When rhombohedral Sr$_3$P$_2$O$_8$(01$\bar{1}$2)/tetragonal CuAlS$_2$(110) is calculated with r²SCAN+rVV10 with HSE06 band edges, the valence offset (film less substrate) is -2.85 eV and the conduction offset (film less substrate) is 1.55 eV.
When Zn0.4375Mg0.5625S0.5625Se0.4375/AlAs0.9375Sb0.0625 on GaAs(110) is calculated with HSE06 + spin-orbit coupling (remark: this method failed a lab check: barrier for electrons), the electron barrier from the first layer into the second is -0.029 eV.
We ran r²SCAN+rVV10 with dielectric-dependent hybrid r²SCAN band edges on F-43m GaAs(110) on P-4m2 Ga2AsP(112) [zincblende (110)], fit 2 (remark: not checked against measurements) and found that its valence offset (film less substrate) is 0.22 eV and its conduction offset (film less substrate) is -0.28 eV.
When Al substituting for Si at the CoSi$_2$(001)/Si(001) interface with a half monolayer of Co (1.69×10¹⁴ per cm²) is calculated with HSE06 hybrid DFT (remark: the contact is strongly strained; an idealized interface; the same calculation in r2SCAN failed its lab check), the energy relative to the main interface site (in place of Si, in the interior of Si) is 1.39 eV, the energy relative to the main interface site (in place of Si, in the third atomic layer of Si) is 1.05 eV, the energy relative to the main interface site (in place of Si, in the second atomic layer of CoSi2) is 0.00 eV and the energy relative to the main interface site (in place of Si, in the interior of CoSi2) is 0.28 eV.